Simulation summary

Compound, Symmetry, System, Theory, Remark, Result
(101) surface of α-cristobalite SiO2 with a single-silanol density of 4.9 nm⁻², -, "surface O atom (bonded to Si, and to Ta of the adsorbate; level with the adsorbate-free surface's top heavy atom) beside the adsorbed product of the step O-Ta(NMe2)4* + H → O-Ta(NMe2)3* + HNMe2 (earlier: Ta(NMe2)5 binds at O-H and loses NMe2 as HNMe2), coverage 0.61 per nm²", r2SCAN+rVV10, the product may have lower forms, bond length O-Si 1.60 Å; bond length O-Ta (to the adsorbate) 1.93 Å
Ni adsorbed on free-standing monolayer 1T-SnSe2, -, -, r2SCAN+rVV10 + spin-orbit coupling, "at one charge the adatom has sunk in, nearly as a split interstitial; such values missed their lab check", transition level above valence band (+2/+1) -0.59 eV; transition level below conduction band (+2/+1) 1.67 eV; transition level relative to the vacuum level (+2/+1) -6.89 eV
polar orthorhombic HfO2 (space group Pca2_1) with 3.12% of the cations replaced by Al and 3.12% by P, -, "stress-free, one quasi-random Hf30AlPO64 cell, uniform polarization reversal with oxygen crossing the cation planes, through Pbcm", DFT (r2SCAN), the same calculation in r2SCAN+rVV10 missed its lab check; a more distorted form of the stress-free polar phase is lower; real films switch at far lower fields, intrinsic coercive field from the path's steepest slope (forward) 34.8 MV/cm; intrinsic coercive field from the path's steepest slope (backward) 35.7 MV/cm
amorphous phase of In-Ga-Zn-O with 1:3:6 cation stoichiometry, -, "Zn atom (bonded to 4 O at 1.93 to 2.05 Å), defect-free, quenched sample 5", DFT (r2SCAN), such values missed their lab check; a learned potential made the glass, quadrupole coupling C_Q of ⁶⁷Zn -16.2 MHz; field-gradient asymmetry η 0.69
4H-SiC, -, "C interstitial neighboring S on the C site, in its lowest form at each charge", DFT (r2SCAN), not checked against measurements, "relaxation volume (charge +1, Fermi level at the valence band top) 21.4 Å³; relaxation volume (charge +1, Fermi level at the conduction band bottom) 21.7 Å³; slope of the formation energy with tensile biaxial strain in the (001) plane (charge +1, Fermi level at the valence band top) -745 meV/%; slope of the formation energy with tensile strain under uniaxial stress along [100] (charge +1, Fermi level at the valence band top, minimum over orientations) -402 meV/%; slope of the formation energy with tensile strain under uniaxial stress along [100] (charge +1, Fermi level at the valence band top, maximum over orientations) -139 meV/%"
amorphous In-Ga oxide (In:Ga = 1:5), -, "Ga atom (neighbours O at 1.82, 1.86, 1.87 and 1.93 Å; nearest metal Ga at 2.88 Å; 2.46 Å from the defect) at interstitial H (charge +1; as a hydroxyl; nearest metals Ga at 2.5 Å, In at 2.6 Å, Ga at 2.6 Å, Ga at 2.7 Å and In at 2.8 Å)", DFT (r2SCAN), such values missed their lab check; a learned potential made the glass, quadrupole coupling C_Q of ⁷¹Ga 22.2 MHz; field-gradient asymmetry η 0.11
monoclinic HfO2, -, "N at an interstitial site neighboring Zr on the Hf site, charge 0, spin 1/2, about C1 symmetry, nucleus: O with 1 Zr at 2.05 Å and 2 Hf at 2.06 to 2.10 Å, 3.67 Å from the atom with the most spin", hybrid DFT (HSE06), this charge is never the stable one, isotropic ¹⁷O hyperfine coupling a -2.45 MHz; axial ¹⁷O hyperfine coupling b (A∥ = a + 2b) -1.59 MHz; quadrupole coupling eQVzz/h of ¹⁷O -0.95 MHz; field-gradient asymmetry η 0.61; net spin on the atom (in its Voronoi cell) 0.008 electrons; net p spin on the atom (in its PAW sphere) 0.007 electrons
reaction Ru(C6H6)(tmm)* → Ru(tmm)* + C6H6* on Ru(0001) precovered with 10.1 H per nm², -, "1.59 nm² cell, tmm: trimethylenemethane", optB88-vdW//rev-vdW-DF2, the same calculation in rev-vdW-DF2 missed its lab check on clean surfaces' barriers; the search may have missed a lower arrangement of the layer; DFT didn't follow the whole path, activation barrier from the adsorbed reactant 0.98 eV
"(0001) surface of α-Al2O3, hydroxylated with 15.3 bridging OH per nm²", -, "reaction O-H* + ZrBr4 → O-ZrBr3* + HBr (first ligand exchange), 1.37 nm² cell", HSE06-D3(BJ)//r2SCAN+rVV10, r2SCAN+rVV10 missed its lab check on barriers; a higher saddle may lie on the way; no saddle was found, activation barrier (from the adsorbed state) 1.50 eV
interstitial oxygen close to the interface of SiO2 with the (1-100) face of 4H-SiC, -, "0.0 Å into the 4H-SiC from interface 2, bonded to 1 C + 1 Si at charge +1, bonded to 2 Si at charge -2, Fermi level at the VBM of 4H-SiC, against O2 molecules", DFT (r2SCAN), one site in one model; the defect moves or rebonds away from this site; not checked against measurements, formation energy (charge -2) 3.67 eV
second TS of F⁻-induced Ge–O bond scission in aqueous Ge(OH)3-OGe(OH)3 (a molecular model of GeO2), -, "no further explicit waters, etchant at 1 mol/L, associative path; at this point: Ge-O breaks", B3LYP-D4/C-PCM, the vibrations don't confirm a saddle, Ge-O distance (bond to the leaving group) 2.900 Å; magnitude of the imaginary frequency 29 cm-1
Si dangling bond back-bonded to two O atoms and one Si atom near the SiO2/Si0.75Ge0.25(110) interface (Si0.75Ge0.25 strained to Si), -, "1.4 Å into the amorphous SiO2 from interface 1, total charge 0, reaction: Si-H + NH3 → Si-NH2 + H2", HISS, one path at one site in one model; an end point may not be fully relaxed; the path dips below its start; not checked against measurements, energy of the initial state relative to the neutral passivated site alone and NH3 in the gas 0.39 eV
amorphous In-Zn-O with In:Zn = 2:1, -, "O atom (neighbours Zn at 2.01 Å (which has 4 O), In at 2.03 Å (4 O), In at 2.17 Å (6 O), In at 2.23 Å (6 O); 3.92 Å from the defect) at an O vacancy (charge +2; the missing O was bonded to 3 In and 1 Zn; nearest metals In at 2.3 Å, Zn at 2.4 Å, In at 2.7 Å, In at 2.8 Å and In at 3.0 Å), 1 eV broadening, energy scale calibrated to ZnO's measured peak", r2SCAN with half a core hole, not checked against measurements; a learned potential made the glass; includes a lasting rearrangement of the glass, peak cross-section of the O K-edge absorption (1st of 3 peaks) 0.95 Mb; peak cross-section of the O K-edge absorption (2nd of 3 peaks) 1.01 Mb; peak cross-section of the O K-edge absorption (3rd of 3 peaks) 0.86 Mb
interstitial O near the a-SiO2/a-InGaZnO4 interface (model 2), -, "1.9 Å into the amorphous SiO2 from interface 2, bonded to 1 O at charge +1, bonded to 1 In + 1 Si at charge -2", DFT (r2SCAN), one site in one model; includes a wider rearrangement of the stack; the defect moves or rebonds away from this site; not converged with the cell's size; the same calculation in HSE06 missed its lab check, transition level above valence band of amorphous InGaZnO4 (0/-2) 0.73 eV
clean C(001)-2×1 (diamond), -, "neutral P atom on C's site, 1.01 nm² cell", RPBE//r2SCAN+rVV10, "r2SCAN+rVV10 missed its lab check; a carrier lies partly on the slab's underside; includes a rearrangement of the surface; its electronic state is in doubt; the reference's carrier lies at the surface, so it depends on that one's depth", segregation energy from the ninth atomic layer to the top atomic layer (negative if favourable) -5.77 eV; segregation energy from the ninth atomic layer to the third atomic layer (under a dimer row) (negative if favourable) -1.55 eV
baddeleyite (ZrO2), -, "Ge on the Zr site neighboring Ge on the Zr site, charge -2, atom: Ge with 6 O at 1.86 to 2.25 Å, part of the defect", HSE06 ΔSCF on r2SCAN geometries, such values missed their lab check, core-level Ge 2p binding-energy shift (relative to Ge on Zr's site at charge 0) -0.42 eV
amorphous In-Ga-O with In:Ga = 1:2, -, "O atom (bonded to 1 In and 2 Ga; to 2 In and 1 Ga without the defect; 1.89 Å from the defect) at an O vacancy holding one H (charge +1; as H on metal; the missing O was bonded to 3 Ga; nearest metals Ga at 1.9 Å, Ga at 1.9 Å, Ga at 2.6 Å, In at 3.2 Å and Ga at 3.3 Å)", HSE06 on r2SCAN geometries, such values missed their lab check; a learned potential made the glass, quadrupole coupling C_Q of ¹⁷O 5.94 MHz
GaN, -, "Sc on the Ga site neighboring Mg on the Ga site, charge -1, atom: N with 2 Ga at 1.90 Å, 1 Mg at 2.03 Å and 1 Sc at 2.03 Å, 2.0 Å from the defect", PBEsol ΔSCF on r2SCAN geometries, such values missed their lab check, core-level N 1s binding-energy shift (relative to the perfect crystal) -1.35 eV
perovskite GdScO3, -, "(111) film at 0% biaxial strain, space group P21/c, pseudocubic axes a ≤ b ≤ c, single domain at 0 K and fixed strain", DFT-PBEsol, not checked against measurements; functionals give different space groups, permittivity between fields of ±1 MV/cm (normal to the film) 27.3; polarization induced by 1 MV/cm (normal to the film) 2.33 μC/cm²; energy density stored at 1 MV/cm (normal to the film) 1.16 J/cm³
amorphous In-Ga-Zn oxide (In:Ga:Zn = 4:1:1), -, "Zn atom (bonded to 5 O; 3.37 Å from the defect) at interstitial H (charge +1; as a hydroxyl; nearest metals Zn at 2.5 Å, In at 2.6 Å, In at 2.6 Å, In at 3.3 Å and Zn at 3.4 Å)", HSE06 on r2SCAN geometries, "such values missed their lab check; a learned potential made the glass; the sign means little, as η is near 1", quadrupole coupling C_Q of ⁶⁷Zn 6.8 MHz
Si4O5N2/Si(001) interface, -, "O vacancy (charge 0; 4.7 Å into the amorphous Si4O5N2 from the interface; nearest its centre are Si at 1.4 Å, Si at 1.4 Å and O at 2.4 Å) in a stack", PBEsol on HSE06 geometries, atoms' shifts narrowly missed their lab check; one small model of the interface, "initial-state Si 2p binding-energy shift caused by the defect (one atom 3.7 Å from the defect's centre, the higher in value of 2 sorts there) 0.09 eV; initial-state Si 2p binding-energy shift caused by the defect (mean over 2 atoms 3.8 Å from the defect's centre) 0.03 eV; initial-state N 1s binding-energy shift caused by the defect (one atom 3.8 Å from the defect's centre) -0.03 eV"
IrSi, "Pnma, No. 62", "V_Si–I complex, I next to 6 Ir and 4 Si", DFT (r2SCAN), "not checked against measurements; the lowest interstitial has a host atom off its site, which may take a high barrier to reach; the small cell strains the interstitial, raising its energy", "binding energy of interstitial I to the vacancy (positive if they attract, without zero-point energy) 5.25 eV; binding energy of interstitial I to the vacancy (positive if they attract, with zero-point energy) 5.25 eV"
SiH4* + F* → SiH3* + HF* on Ir(211) predosed to 12.8 F per nm², -, 1.09 nm² cell, RPBE//rev-vdW-DF2, "not checked against measurements; the layer rearranges into a higher form than its reference, and a lower one may exist; a pose with a barely broken bond is lower; an adsorbed state may be short-lived; it may split as it lands; the products may have a lower form, or attract", reaction energy (each species adsorbed separately) -0.86 eV
TiSi2, "Cmcm, No. 63", Ru on the Ti site, DFT (r2SCAN), not checked against measurements, solution energy (against bulk Ru and bulk Ti) 2.01 eV